Calculated properties

When the reaction O-InMe(dmp)* + NH3 → O-In(NH2)(dmp)* + CH4 (co-reactant's ligand exchange; following O-H* + InMe2(dmp) → O-InMe(dmp)* + CH4; the grafted In is bonded to one O of the surface; dmp = 3-dimethylaminopropyl) on hydroxylated α-cristobalite SiO<sub>2</sub>(101) (single silanols, 4.9 OH/nm²) (periodic cell with a 1.63 nm² cross section) is calculated with r2SCAN+rVV10, the top of the slab's occupied states referenced to vacuum before the step is -5.78 eV and the lowest unoccupied eigenvalue of the slab prior to the step (E<sub>vac</sub> = 0) is -1.01 eV.